Computed values

compound; system; functional; remark; log₁₀ of the ratio of uptake rates, H-terminated Si(110) to SiO₂, at 150 °C; log₁₀ of the ratio of uptake rates, H-terminated Si(110) to SiO₂, at 250 °C; log₁₀ of the ratio of uptake rates, H-terminated Si(110) to SiO₂, at 350 °C
H-terminated Si(110) (one H per top-layer Si atom) vs. amorphous SiO₂ with 4.1 OH/nm²; initial uptake of (cyclopentadienyl)tris(dimethylamido)hafnium with no inhibitor, precursor at 10 Pa; transition-state theory on optB88-vdW//r²SCAN+rVV10 (no better than guessing on published processes); "r2SCAN+rVV10 missed its lab check on sticking probabilities; first steps on ideal surfaces, not a film's selectivity; one patch of a glass that a learned potential made; the slab has a lower form; this approach missed its lab check on selectivity; uptake on H-terminated Si(110) may be too high"; -6.5; -6.6; -6.5